First-principles data

Q: What does transition-state theory on optB88-vdW//r²SCAN+rVV10 give for tetraisopropoxohafnium adsorbed on a full inhibitor layer of aniline (bound by aniline + OH* → C6H6N* + H2O; 4.2 per nm²) on amorphous HfO2 with 6.7 OH per nm² (1.19 nm² cell) (remark: not checked against measurements; crowded by its periodic images; one patch of a glass that a learned potential made; with estimated vibrations)?
A: The molecular desorption activation energy from the local Arrhenius slope at 250 °C is 1.27 eV, the log10 k_des (k_des in s⁻¹) for desorption of the intact molecule at 150 °C is 4.7, the log10 k_des (k_des in s⁻¹) for desorption of the intact molecule at 250 °C is 7.6 and the log10 k_des (k_des in s⁻¹) for desorption of the intact molecule at 350 °C is 9.6.